Simulation summary

ωB97M-V//r²SCAN+rVV10 run on fluorinated α-Al2O3(0001) with 15.3×10¹⁴ F/cm², reaction Al* + F* + CH3OH(g) → Al(OCH3)* + HF(g) at a top Al atom (originally bonded to 3 O and 3 F), 1.37 nm² surface cell (remark: not checked against measurements) finished: ΔE_uptake of the ligand = 0.08 eV